Simulation summary

VWN2Se2 in #123, -1.5% (001) biaxial strain by PBE+D3(BJ) → average volume per atom 13.7 Å³ per atom